DFT results

Calculations on the Mössbauer signal from 197Au nuclei in MnAuTe2 [P21/m] with r2SCAN+rVV10 yield a quadrupole splitting ΔE_Q of Au of -3.63 mm/s, an EFG V_zz (Au) of -34.0 ×10²¹ V/m² and a η of the EFG at Au of 0.20.
Calculations on the Mössbauer signal from 193Ir nuclei in IrNb3Te6 [P6322] with r2SCAN meta-GGA yield a quadrupole splitting ΔE_Q of Ir of -0.96 mm/s, an EFG V_zz (Ir) of -6.22 ×10²¹ V/m² and a η of the EFG at Ir of 0.00.